Calculated properties

Calculations on C15 LaRu₂ with DFT-r2SCAN yield a density of 10.01 g/cm^3, an energy relative to competing phases of 61 meV per atom, an E_coh per atom of 5.61 eV per atom and a DOS at the Fermi level of 0.95 per eV per atom.